Simulation summary

When Tl-substituted β-Ga2O3 (C2/m, Tl on Ga sites, Tl/(Tl+Ga) = 4.17 at.%, 1.6×10²¹ cm⁻³) (charge-neutral periodic doping, site bonded to 6 oxygen atoms, cell fixed to the undoped r2SCAN lattice, dopant site symmetry m, no spin-orbit interaction) is calculated with TASK on r2SCAN geometries (remark: not checked against measurements), the E_v(doped) − E_v(undoped) for the lowest sublevel of the split edge is -0.162 eV, the Bloch spectral weight of the lowest level of the split VBM is 19 %, the energy shift upon doping of the second-lowest component of the split valence band maximum is 0.026 eV and the spectral weight w of the second-lowest-lying state split from the VB edge is 72 %.

We ran TASK on r2SCAN geometries on Si-doped GaN (P63mc, 6.25% of N sites substituted, 2.7×10²¹ cm⁻³) (periodic dopants in the neutral charge state, lattice vectors of the r2SCAN-relaxed undoped host, spin-orbit effects omitted) (remark: not checked against measurements; the valence band edge is ill-defined) and found that its shift due to doping of the lowest-energy majority-spin level arising from the splitting of the valence band maximum (VBM) is -0.158 eV, its spectral weight of the lowest level of the split valence band edge (majority spin) is 64 %, its doping-induced valence-band-edge shift ΔE_v for the second-lowest split component (majority spin) is 1.842 eV and its majority-spin spectral weight of the second-lowest VBM sublevel is 21 %.